Computed values

formula; space group; theory; work function [eV]
hexagonal PrPt2H2(11-20) surface; P6/mmm; r2SCAN; 3.97